Calculated properties

[r2SCAN+rVV10] wurtzite AlN doped with 25% In on the cation sites, with the dopants aligned in continuous columns along the c axis, Al36In12N48 periodic cell, no epitaxial constraint, relaxed lattice, free of domain walls (remark: not checked against measurements): C11 = 345 GPa, C12 = 136 GPa, C13 = 105 GPa, C33 = 345 GPa, C44 = 97 GPa
[PBE0-D3(BJ) on r2SCAN+rVV10 geometries] low-k organosilicate glass (SiCOH) with a 1:1 CH3:Si ratio (Si22C22O33H66 supercell), one CO2 molecule (remark: not checked against measurements; the glass is a bond-switching model): solution energy at the most stable site (relative to the free gas, negative if bound, median of 5 cells) = -0.31 eV
[GGA-PBEsol] (001)-oriented anatase TiO2/ZrO2 superlattice, 1 and 1 cation planes in turn, stress-free, space group C2, the ideal anatase cell's axes a ≤ b (remark: not checked against measurements; the cell is polar, so this may be a frozen ferroelectric's response): polarization P from ionic displacements and formal charges = 11.5 μC/cm2
[RPBE + transition-state theory with r2SCAN vibrations] orthorhombic ZrSi (zirconium monosilicide) [Cmcm, orthorhombic], zirconium self-interstitial (Zr_i) (remark: the same calculation in r2SCAN missed its lab check on diffusion in compounds; its lowest form is Zr on Si's site plus Si interstitial; a lower path may exist): log₁₀ of the defect's own diffusivity parallel to b (cm²/s, not multiplied by defect concentration) at 300 °C = -15.5
[GGA-PBEsol] Al adatom on the Al-terminated (100) surface of CsCl-type OsAl, without reconstruction, thermodynamically most stable termination (remark: not checked against measurements): ΔEf^eff vs. stoichiometric bulk at 300 °C = 1.41 eV
[a mean-field microkinetic model on rev-vdW-DF2 (worse than guessing on published processes)] thermal ALD of PtSi on Si-terminated PtSi(011) (b < a < c setting) using Pt(PF3)4 followed by SiH4, doses: 10 Pa for 2 s then 100 Pa for 10 s, with 5 s purges (remark: this model missed its lab check; growth from the precursor alone may be false; its growth probably isn't truly self-limited; saturation is unsure, as dense layers rebuild the surface; unlimited, CVD-like growth from an endless supply of gas): net growth per cycle of platinum at a deposition temperature of 300 °C = 1.2 atoms/nm², net growth per cycle of silicon at a deposition temperature of 300 °C = 1.2 atoms/nm², net growth per cycle of platinum at a deposition temperature of 400 °C = 2.0 atoms/nm², net growth per cycle of silicon at a deposition temperature of 400 °C = 2.0 atoms/nm²
[detailed balance with unit sticking on optB88-vdW//rev-vdW-DF2] TaF5* on Al-terminated Al3Ta(110) (remark: the same calculation in rev-vdW-DF2 missed its lab check on binding energies): log10 of the rate constant for desorption in s⁻¹ at 200 °C = -6.1, log10 of the rate constant for desorption in s⁻¹ at 300 °C = -1.9, log10 of the rate constant for desorption in s⁻¹ at 400 °C = 1.0
[harmonic transition-state theory on rev-vdW-DF2] the reaction AlH2(acac)* → AlH(acac)* + H* on Al-terminated θ-CuAl2(001), acac: acetylacetonate (remark: this method missed its lab check on barriers): log10 of the probability of reaction per surface impingement from the gas at 300 °C = 0.0
[HSE06-D3(BJ)//r2SCAN+rVV10 with a CCSD(T) cluster correction] Ge(111) surface with H termination, reaction PH3(g) + H* → PH2* + H2(g) (exchange with a surface group; the two bonds swap partners) at a surface Ge atom, A = 1.25 nm² per surface cell (remark: not checked against measurements): energy of adsorption before reaction, with negative values for bound states = -0.19 eV, ΔE_rxn from the separated reactants to the separated products = -0.37 eV, reaction energy from separated reactants to adsorbed products, before desorption = -0.43 eV, desorption energy of the gas-phase product = 0.05 eV
[r²SCAN] hexagonal Ru (ruthenium) [P63/mmc, hexagonal], freestanding 0.7-nm-thick (10-10)-oriented thin film, 6-atomic-layer film, two Ru-terminated surfaces, each with a first interlayer distance of 0.78 Å as cleaved, 8.7 H adatoms per nm² in an ordered array on the upper one (remark: not checked against measurements; magnetic here, unlike the bulk, perhaps spuriously): [E(slab + n H) − E(slab) − (n/2) E(H2)]/n without ZPE = -0.67 eV
[r²SCAN] a-InGaO (In:Ga = 1:5), In atom (neighbours O at 2.09, 2.10, 2.11, 2.18 and 2.24 Å; nearest metal Ga at 3.19 Å; 4.28 Å from the defect) at an O vacancy (charge +1; the missing O was bonded to 1 In and 3 Ga; nearest metals Ga at 1.9 Å, Ga at 2.2 Å, Ga at 2.3 Å, In at 2.5 Å and Ga at 3.4 Å) (remark: a learned potential made the glass; this form is never the stable one in HSE06): Ns↑ − Ns↓ in the atom's PAW sphere = 0.004 electrons, atomic p spin population (PAW sphere) = 0.002 electrons, spin-up minus spin-down d occupation in the atom's PAW sphere = 0.000 electrons
[r²SCAN] low-density amorphous InGaZnO4 (5.53 g/cm³), Ga atom (bonded to 4 O; 3.27 Å from the defect) at an O vacancy holding two H (charge 0; as two H on metals; the missing O was bonded to 2 In and 1 Zn; nearest metals In at 2.0 Å, Zn at 2.1 Å, In at 2.1 Å, Zn at 3.6 Å and Zn at 3.6 Å) (remark: not checked against measurements; a learned potential made the glass; with the core hole its sign may differ): Ga 1s BE shift (initial state only) vs. mean Ga BE of the defect-free film = -0.02 eV, initial-state gallium 1s core-electron binding energy minus that of the same atom without the defect = -0.24 eV